Calculations on BeCd$_4$S$_5$ (I$\bar{4}$) with HSE06 yield an E$_f$ of -0.83 eV atom⁻¹.

With r²SCAN, we obtain for O$_3$PtSr (P6$_3$mc) an E$_f$ of -1.66 eV atom⁻¹.